Calculated properties

amorphous Ga-Zn oxide (Ga:Zn = 1:1), O atom (bonded to 1 Ga and 2 Zn; 1.60 Å from the defect) at interstitial H (charge -1; as a hydroxyl; nearest metals Zn at 2.4 Å, Zn at 2.4 Å, Zn at 2.5 Å, Zn at 2.6 Å and Ga at 2.7 Å)
functional: LAK on r2SCAN geometries
remark: such values missed their lab check; a learned potential made the glass; metals trap two of the electrons; includes a lasting rearrangement of the glass
¹⁷O quadrupolar coupling constant C_Q: 2.63 MHz

amorphous Ga-Zn-O with Ga:Zn = 5:1, O atom (bonded to 2 Ga and 1 Zn at 1.80 to 2.03 Å), pristine structure from quench run 7
functional: r²SCAN
remark: such values missed their lab check; a learned potential made the glass
¹⁷O quadrupolar coupling constant C_Q: 3.95 MHz
electric field gradient asymmetry parameter: 0.62

amorphous Ga-Zn-O with Ga:Zn = 1:2, O atom (bonded to 2 Ga and 1 Zn; 3.81 Å from the defect) at interstitial H (charge -1; as a hydroxyl; nearest metals Zn at 2.5 Å, Ga at 2.5 Å, Zn at 2.6 Å, Ga at 2.7 Å and Zn at 2.8 Å)
functional: LAK on r2SCAN geometries
remark: such values missed their lab check; a learned potential made the glass; it may ionize in a larger cell; metals trap two of the electrons, and in HSE06 such forms are almost never as stable as charge +1
¹⁷O quadrupolar coupling constant C_Q: 5.02 MHz

amorphous In-Ga-Zn oxide (In:Ga:Zn = 1:3:2), O atom (bonded to 2 Ga at 1.81 to 1.82 Å), defect-free, quenched sample 8
functional: r²SCAN
remark: such values missed their lab check; a learned potential made the glass
¹⁷O quadrupolar coupling constant C_Q: -4.73 MHz
electric field gradient asymmetry parameter: 0.63